Computed values

1. SrAgO2 (space group C2/m, monoclinic): r²SCAN electron density of states mass 2.2 m_e, effective density of conduction states at 300 K 8e+19 per cm³, distance to the next conduction band 2.46 eV, hole mass 0.76 m_e, hole density of states mass 2.7 m_e, effective density of valence states at 300 K 1.1e+20 per cm³
2. KLuBeS3 (space group Cmcm, orthorhombic): r²SCAN electron density of states mass 0.69 m_e, effective density of conduction states at 300 K 1.4e+19 per cm³, distance to the next conduction band 0.44 eV, hole mass 0.81 m_e, hole density of states mass 1.7 m_e, effective density of valence states at 300 K 5.5e+19 per cm³
3. NaCaInBr6 (space group P-31c): r2SCAN+rVV10 electron density of states mass 0.65 m_e, effective density of conduction states at 300 K 1.3e+19 per cm³, distance to the next conduction band 0.22 eV, hole mass 3.1 m_e, hole density of states mass 6.6 m_e, effective density of valence states at 300 K 4.2e+20 per cm³
4. BaInBi (space group P3m1): r2SCAN+rVV10 electron density of states mass 1.5 m_e, effective density of conduction states at 300 K 4.5e+19 per cm³, distance to the next conduction band 0.38 eV, hole mass 0.23 m_e, hole density of states mass 0.98 m_e, effective density of valence states at 300 K 2.4e+19 per cm³
5. PS3F (space group Pc, monoclinic): r2SCAN+rVV10 electron density of states mass 2.3 m_e, effective density of conduction states at 300 K 8.8e+19 per cm³, distance to the next conduction band 0.02 eV, hole mass 1.5 m_e, hole density of states mass 2.2 m_e, effective density of valence states at 300 K 8.3e+19 per cm³
6. AgCu(BF4)2 (space group P-3m1, trigonal): r²SCAN electron density of states mass 0.69 m_e, effective density of conduction states at 300 K 1.4e+19 per cm³, distance to the next conduction band 2.32 eV, distance to the next valence band 0.00 eV
7. LaHgO2Br (space group P21/m, monoclinic): r²SCAN electron density of states mass 0.61 m_e, effective density of conduction states at 300 K 1.2e+19 per cm³, distance to the next conduction band 0.93 eV, hole mass 2.6 m_e, hole density of states mass 4.0 m_e, effective density of valence states at 300 K 2e+20 per cm³
8. BiTeAt (space group P3m1): r2SCAN+rVV10 electron density of states mass 0.32 m_e, effective density of conduction states at 300 K 4.6e+18 per cm³, distance to the next conduction band 0.57 eV, hole mass 0.63 m_e, hole density of states mass 2.5 m_e, effective density of valence states at 300 K 9.9e+19 per cm³
9. BiMgCrO5 (space group P21/c, monoclinic): r2SCAN+U electron density of states mass 8.4 m_e, effective density of conduction states at 300 K 6.1e+20 per cm³, distance to the next conduction band of its spin 0.00 eV, distance to the conduction bottom of the other spin 0.99 eV, hole mass 2.7 m_e, hole density of states mass 1.7 m_e
10. Na2WMoO6 (space group P21/c, monoclinic): r2SCAN+U electron density of states mass 1.2 m_e, effective density of conduction states at 300 K 3.4e+19 per cm³, distance to the next conduction band of its spin 0.33 eV, hole mass 2.5 m_e, hole density of states mass 3.1 m_e, effective density of valence states at 300 K 1.4e+20 per cm³
11. Tl2Ge2O7 (space group Fd-3m, cubic): r²SCAN electron density of states mass 0.13 m_e, effective density of conduction states at 300 K 1.2e+18 per cm³, distance to the next conduction band 3.04 eV, hole mass 7.1 m_e, hole density of states mass 16 m_e, effective density of valence states at 300 K 1.7e+21 per cm³
12. Tl3PmSm2S6 (space group C2/m, monoclinic): r2SCAN+rVV10 electron density of states mass 3.2 m_e, effective density of conduction states at 300 K 1.4e+20 per cm³, distance to the next conduction band 0.19 eV, hole mass 0.36 m_e, hole density of states mass 0.38 m_e, effective density of valence states at 300 K 5.8e+18 per cm³
13. KTaSiS5 (space group P-1, triclinic): r²SCAN electron density of states mass 1.5 m_e, effective density of conduction states at 300 K 4.5e+19 per cm³, distance to the next conduction band 0.89 eV, hole mass 1.2 m_e, hole density of states mass 3.4 m_e, effective density of valence states at 300 K 1.6e+20 per cm³
14. C12H8O3S (space group P-1): r2SCAN+rVV10 electron density of states mass 3.2 m_e, effective density of conduction states at 300 K 1.4e+20 per cm³, distance to the next conduction band 0.39 eV, hole mass 8.4 m_e, hole density of states mass 8.9 m_e, effective density of valence states at 300 K 6.6e+20 per cm³
15. Na4Al3Si3O12Cl (space group P-43n, cubic): r²SCAN electron density of states mass 0.51 m_e, effective density of conduction states at 300 K 9e+18 per cm³, distance to the next conduction band 1.80 eV, hole mass 12 m_e, hole density of states mass 14 m_e, effective density of valence states at 300 K 1.3e+21 per cm³
16. MnBr2·2H2O (space group C2/m, monoclinic): r2SCAN+U+rVV10 electron density of states mass 0.36 m_e, effective density of conduction states at 300 K 5.4e+18 per cm³, distance to the next conduction band of its spin 0.20 eV, hole mass 2.6 m_e, hole density of states mass 6.0 m_e, effective density of valence states at 300 K 3.7e+20 per cm³
17. cubic perovskite cesium lead trifluoride: r²SCAN electron density of states mass 1.1 m_e, effective density of conduction states at 300 K 3.1e+19 per cm³, distance to the next conduction band 0.00 eV, hole mass 0.38 m_e, hole density of states mass 0.37 m_e, effective density of valence states at 300 K 5.6e+18 per cm³
18. Cs2Na2NpS4 (space group C2/m, monoclinic): r2SCAN+rVV10 electron density of states mass 7.6 m_e, effective density of conduction states at 300 K 5.2e+20 per cm³, distance to the next conduction band of its spin 0.02 eV, hole mass 4.9 m_e, hole density of states mass 5.0 m_e, effective density of valence states at 300 K 2.8e+20 per cm³
19. Rb2LiRhH6 (space group P-3m1): r²SCAN electron density of states mass 2.5 m_e, effective density of conduction states at 300 K 1e+20 per cm³, distance to the next conduction band 0.37 eV, hole mass 48 m_e, hole density of states mass 41 m_e, effective density of valence states at 300 K 6.6e+21 per cm³
20. CsPuSnTe3 (space group P21/m, monoclinic): r2SCAN+rVV10 electron density of states mass 12 m_e, effective density of conduction states at 300 K 1e+21 per cm³, distance to the next conduction band of its spin 0.00 eV, distance to the conduction bottom of the other spin 0.32 eV, hole mass 2.3 m_e, hole density of states mass 2.1 m_e
21. Fr2KAgF6 (space group Fm-3m, cubic): r²SCAN electron density of states mass 25 m_e, effective density of conduction states at 300 K 3.1e+21 per cm³, distance to the next conduction band of its spin 0.00 eV, hole density of states mass 36 m_e, effective density of valence states at 300 K 5.4e+21 per cm³, distance to the next valence band of its spin 0.00 eV
22. langasite-type Sr3Fe3NbSi2O14: r2SCAN+U electron density of states mass 6.9 m_e, effective density of conduction states at 300 K 4.5e+20 per cm³, distance to the next conduction band of its spin 0.00 eV, distance to the conduction bottom of the other spin 0.12 eV, hole mass 5.4 m_e, hole density of states mass 2.8 m_e
23. CsKPbBr4 (space group I4mm, tetragonal): r2SCAN+rVV10 electron density of states mass 0.93 m_e, effective density of conduction states at 300 K 2.3e+19 per cm³, distance to the next conduction band 0.00 eV, hole mass 0.37 m_e, hole density of states mass 1.1 m_e, effective density of valence states at 300 K 2.8e+19 per cm³
24. PbInNpBr6 (space group P-31c, trigonal): r2SCAN+rVV10 electron density of states mass 17 m_e, effective density of conduction states at 300 K 1.8e+21 per cm³, distance to the next conduction band of its spin 0.09 eV, hole mass 26 m_e, hole density of states mass 8.4 m_e, effective density of valence states at 300 K 6.1e+20 per cm³
25. Rb2Pd(NO2)2Cl2 (space group Cmce): r²SCAN electron density of states mass 6.5 m_e, effective density of conduction states at 300 K 4.1e+20 per cm³, distance to the next conduction band 0.00 eV, hole mass 3.3 m_e, hole density of states mass 5.7 m_e, effective density of valence states at 300 K 3.4e+20 per cm³
26. Ti11O14 (space group P-1, triclinic): r2SCAN+U electron density of states mass 2.6 m_e, effective density of conduction states at 300 K 1.1e+20 per cm³, distance to the next conduction band of its spin 0.09 eV, hole mass 2.7 m_e, hole density of states mass 9.4 m_e, effective density of valence states at 300 K 7.2e+20 per cm³
27. LaNb3O9 (space group C2/m, monoclinic): r²SCAN electron density of states mass 0.92 m_e, effective density of conduction states at 300 K 2.2e+19 per cm³, distance to the next conduction band 0.03 eV, hole mass 2.4 m_e, hole density of states mass 3.5 m_e, effective density of valence states at 300 K 1.6e+20 per cm³
28. Sr6Y2Al4O15 (space group C2): r²SCAN electron density of states mass 0.44 m_e, effective density of conduction states at 300 K 7.4e+18 per cm³, distance to the next conduction band 1.12 eV, hole mass 8.6 m_e, hole density of states mass 6.4 m_e, effective density of valence states at 300 K 4.1e+20 per cm³
29. K2CuHCl6 (space group P21/c, monoclinic): r2SCAN+rVV10 electron density of states mass 1.6 m_e, effective density of conduction states at 300 K 5.2e+19 per cm³, distance to the next conduction band 0.24 eV, hole mass 7.6 m_e, hole density of states mass 10 m_e, effective density of valence states at 300 K 8.2e+20 per cm³
30. Rb3PaPu3Se8 (space group R-3m): r2SCAN+rVV10 electron density of states mass 17 m_e, effective density of conduction states at 300 K 1.8e+21 per cm³, distance to the next conduction band of its spin 0.01 eV, distance to the conduction bottom of the other spin 0.97 eV, hole density of states mass 8.0 m_e, effective density of valence states at 300 K 5.7e+20 per cm³
31. Cs2NpO4(O2) (space group Immm): r²SCAN electron density of states mass 26 m_e, effective density of conduction states at 300 K 3.4e+21 per cm³, distance to the next conduction band of its spin 0.47 eV, hole mass 35 m_e, hole density of states mass 16 m_e, effective density of valence states at 300 K 1.6e+21 per cm³
32. (C8H14N2)Br2 (space group P-1, triclinic): r2SCAN+rVV10 electron density of states mass 6.2 m_e, effective density of conduction states at 300 K 3.9e+20 per cm³, distance to the next conduction band 0.38 eV, hole mass 4.9 m_e, hole density of states mass 7.6 m_e, effective density of valence states at 300 K 5.3e+20 per cm³